DFT results

Cd5Hg2S6Se (space group Imm2) was studied in Stillinger-Weber (force field), where its shear modulus (Hill average) equals 34.45 GPa, its Young's modulus (Hill average) equals 87.03 GPa, its Poisson's ratio (Hill average) equals 0.263, its longitudinal speed of sound in a polycrystal equals 4.305 km/s, its transverse speed of sound in a polycrystal equals 2.441 km/s and its elastic Debye temperature equals 275.1 K.
Within MACE-MPA-0 (machine-learned potential), KCa2TaO5 (potassium calcium tantalum oxide) (space group Immm) is found to have a shear modulus (Hill average) of 55.49 GPa, a Young's modulus (Hill average) of 142.4 GPa, a Poisson's ratio (Hill average) of 0.283, a longitudinal speed of sound in a polycrystal of 6.229 km/s, a transverse speed of sound in a polycrystal of 3.425 km/s and an elastic Debye temperature of 462.6 K.
Within DFT (PBEsol), AgZnAsO4 (space group I-4) is found to have a shear modulus (Hill average) of 15.75 GPa, a Young's modulus (Hill average) of 42.56 GPa, an elastic constant C11 of 80.00 GPa, an elastic constant C12 of 60.41 GPa and an elastic constant C13 of 39.36 GPa.
Within SevenNet-l3i5 (machine-learned potential), intermetallic Ta2NbIr (space group P42/mmc) is found to have a shear modulus (Hill average) of 39.24 GPa, a Young's modulus (Hill average) of 111.5 GPa, an elastic constant C11 of 304.2 GPa, an elastic constant C12 of 195.7 GPa, an elastic constant C13 of 191.5 GPa and an elastic constant C33 of 329.7 GPa.
Within MACE-MPA-0 (machine-learned potential), intermetallic SrMgZrPt2 (space group I-4m2) is found to have a shear modulus (Hill average) of 23.73 GPa, a Young's modulus (Hill average) of 63.76 GPa, an elastic constant C11 of 84.54 GPa, an elastic constant C12 of 50.14 GPa, an elastic constant C13 of 58.99 GPa and an elastic constant C33 of 119.1 GPa.
Within MACE-MPA-0 (machine-learned potential), Sr4Pd3PtAs4 (space group C2) is found to have a shear modulus (Hill average) of 26.71 GPa, a Young's modulus (Hill average) of 70.06 GPa, a highest zone-centre vibration of the computed cell of 184.0 cm⁻¹, an energy of mixing from SrPtAs and SrPdAs in the I41md structure of -4.761 meV/atom, a Poisson's ratio (Hill average) of 0.311 and a longitudinal speed of sound in a polycrystal of 3.811 km/s.
Within PET-OMAD-S (machine-learned potential), AlAs4BGaIn (space group Pm) is found to have a shear modulus (Hill average) of 36.26 GPa, a Young's modulus (Hill average) of 92.74 GPa, a Poisson's ratio (Hill average) of 0.279, a Vickers hardness (empirical estimate) of 5.475 GPa, a longitudinal speed of sound in a polycrystal of 4.853 km/s and a transverse speed of sound in a polycrystal of 2.688 km/s.
Within PET-MAD-S 1.6 (machine-learned potential), Hg6S2Se3Te (space group P1) is found to have a shear modulus (Hill average) of 13.00 GPa, a Young's modulus (Hill average) of 35.73 GPa, a highest zone-centre vibration of the computed cell of 249.2 cm⁻¹, an energy of mixing from Hg3SSe2 and Hg3STe2 in the Cc structure of 3.511 meV/atom, a Poisson's ratio (Hill average) of 0.374 and a longitudinal speed of sound in a polycrystal of 2.900 km/s.